DFT results

Within HSE06 ΔSCF on r2SCAN+rVV10 geometries, an O atom (in C9H17HfN2O3; bonded to H and O; donating an H bond to O) of the adsorbed product of the step O-Hf(C5H5)(NMe2)2* + O3 → O-Hf(C5H5)(NMe2)(NMeCH2-OOOH)* (earlier: HfCp(NMe2)3 binds at O-H and loses NMe2 as HNMe2) on hydroxylated α-cristobalite SiO₂(101) (single silanols, 4.9 OH/nm²) (areal coverage of 0.61 per square nanometer) (remark: its lab check passed, but had no case like this; the product may have lower forms; less sure, as electrons probably drifted into a level that the hole pulls down) is found to have a BE(O 1s) relative to E_vac of the surface prior to adsorption (single-line experimental calibration) of 539.25 eV and an O 1s CLS relative to the substrate component of 1.29 eV.